DFT results

PET-MAD-S 1.6 (machine-learned potential) predicts that In4PAs2Sb (Pm) has an energy of formation of -0.31 eV/atom.
PBEsol predicts that trigonal Mg$_{2}$Zn$_{2}$S$_{3}$Se (P3m1, #156) has an energy of formation of -1.03 eV/atom.
rVV10 predicts that triclinic WMoTeSe$_{3}$ (P1, #1) (remark: doubtful: it relaxed to a cell whose proportions differ from the given one's by over 8%) has an energy of formation of -0.40 eV/atom.
MACE-MPA-0 (machine-learned potential) gives trigonal Ti$_{3}$Ta$_{3}$Al$_{2}$C$_{4}$ (P3m1, #156) an energy of formation of -0.74 eV/atom.
SevenNet-0 (machine-learned potential) gives cubic Ca$_{3}$PF$_{3}$ (Pm$\bar{3}$m, #221) an energy of formation of -2.63 eV/atom.
SevenNet-0 (machine-learned potential) gives hexagonal Zr$_{3}$O (P6$_{3}$22, #182) an energy of formation of -1.38 eV/atom.
LDA gives orthorhombic NbTi$_{2}$MoC$_{4}$ (Cmm2, #35) an energy of formation of -0.20 eV/atom.
r2SCAN predicts that rhombohedral ScTaC$_{2}$ (R$\bar{3}$m, #166) (remark: doubtful: it includes the strain energy of another functional's geometry) has an energy of formation of -0.87 eV/atom.
PET-MAD-S 1.6 (machine-learned potential) gives trigonal Ga$_{2}$AlPSb$_{2}$ (P3m1, #156) an energy of formation of -0.26 eV/atom.
PBE gives cubic ZnHg$_{3}$Se$_{4}$ (P$\bar{4}$3m, #215) an energy of formation of -0.32 eV/atom.
WC predicts that Hf3Nb5N8 (Pmm2) (remark: doubtful: it includes the strain energy of another functional's geometry) has an energy of formation of -1.76 eV/atom.
r2SCAN predicts that cubic LiMn$_{2}$Te$_{4}$ (Fd$\bar{3}$m, #227) (FM spin arrangement) (remark: doubtful: it includes the strain energy of another functional's geometry) has an energy of formation of -0.57 eV/atom.
rVV10 gives monoclinic TiPdS$_{4}$ (P2/m, #10) an energy of formation of -0.82 eV/atom.
MS2 predicts that orthorhombic GaAl$_{3}$P$_{2}$As$_{2}$ (Pmm2, #25) (remark: doubtful: it includes the strain energy of another functional's geometry) has an energy of formation of -0.60 eV/atom.
SevenNet-l3i5 (machine-learned potential) gives VAlSi2S2 (No. 99) an energy of formation of -0.40 eV/atom.
PBE gives monoclinic HfTaC$_{2}$ (P2/m, #10) (P2/m ordered phase) an energy of formation of -0.87 eV/atom.